When tetragonal BaZrN2 (P4/nmm) is calculated with r2SCAN, the electron mass (in the ab plane) is 0.23 m_e.